DFT results

monoclinic lanthanum oxysulphate (C2/c, no. 15) by revTPSS → formation enthalpy -2.7 eV atom⁻¹
B1 cadmium monoxide by BLYP → formation enthalpy -1.0 eV atom⁻¹ [observed: formation enthalpy = -258.2 kJ/mol (fcc, 298 K)]
orthorhombic thallium tetrathiophosphate (Pnma, no. 62) by revTPSS → formation enthalpy -0.4 eV atom⁻¹
hexagonal molybdenum germanide (Mo5Ge3) (P6_3/mcm, no. 193) by revPBE → formation enthalpy 0.0 eV atom⁻¹
alpha-Bi2O3 (P21/c) by PBEsol → formation enthalpy -1.3 eV atom⁻¹ [observed: formation enthalpy = -574 kJ/mol, or -1.19 eV/atom (monoclinic, 298 K)]
zirconium tin carbide MAX phase by r2SCAN+rVV10, corrected for spin-orbit coupling → formation enthalpy -0.9 eV atom⁻¹
Ca2N (R-3m) by revPBE+D3 → formation enthalpy -0.8 eV atom⁻¹
Th3P4-type La3Te4 by rVV10 → formation enthalpy -1.6 eV atom⁻¹